DFT results

LiInSe in Aem2, no. 39 | r2SCAN | conduction-band effective mass: 0.39 m0
bismuthinite (Bi2S3) in Pnma | r2SCAN | clamped-ion dielectric permittivity ε(∞): 11.89 [experiment: electronic permittivity 10.9 (orthorhombic)]
SnBrF in Pnma, no. 62 | HSE06 | computed direct gap Eg^dir: 4.11 eV
LuSc(BO3)2 in R-3, no. 148 | r2SCAN | electronic dielectric permittivity εel (r2SCAN meta-GGA): 3.44
Ra2SnO4 in I4/mmm, no. 139 | r2SCAN | density: 8.63 g/cm3 | formation energy ΔEcp relative to the most competing phases: -39 meV atom⁻¹ | cohesive energy Ec: 5.00 eV/atom
YIr3B2 in P6/mmm, no. 191 | r2SCAN | maximum phonon frequency ω_max at the Gamma point (no NAC): 639 cm-1 | frequency of the lowest-lying optical mode: 57 cm-1 | Y vibrational wavenumber (in phase with its own images): 120 cm-1
LiSrH2Br in P4/nmm | PBEsol | atomic volume: 18 A^3/atom
chalcopyrite-type LiPN2 | G0W0 from r2SCAN | minimum direct G0W0 band gap (r2SCAN starting point): 6.86 eV | r2SCAN-based G0W0 direct–fundamental gap difference: 0.92 eV
BaBeCl4 in I4_1/a, no. 88 | r2SCAN+rVV10 | atomic volume: 25 A^3/atom
MgBe2Cl6 in C2, no. 5, gap: HSE06, wavelength: 589, thickness: 500 | r2SCAN+rVV10 with independent particles and HSE06's gap | ε∞ (IPA): 2.83
Ca6Ti5GeO18 in P2_1/c, no. 14 | r2SCAN | ΔHf: -3.3 eV/atom
W5SiB2 in I4/mcm | r2SCAN | atomic volume: 13 A^3/atom
AgTaOCl4 in C2/m, no. 12 | r2SCAN+rVV10 | frequency of the lowest-lying optical mode: -31 cm-1 | ω_max(Γ) with LO–TO splitting: 747 cm-1
La2BiThO4 in P4/mmm, no. 123 | r2SCAN | net magnetic moment μ: 0.0 μB/atom
La2Zn in I4/mcm, no. 140 | r2SCAN | net magnetic moment μ: 0.0 μB/atom
Lu3AlS6 in R3, no. 146 | PBEsol | largest e33 over all crystal orientations: 0.37 C/m2 | highest longitudinal piezoelectric charge constant: 2.9 pC/N | maximum piezoelectric voltage constant g33: 18.4 mV m/N | largest shear piezoelectric strain constant: 4.0 pC/N | hydrostatic piezoelectric coefficient dh: 3.4 pC/N | maximum thickness-mode coupling k_t² for longitudinal bulk acoustic waves: 0.7 %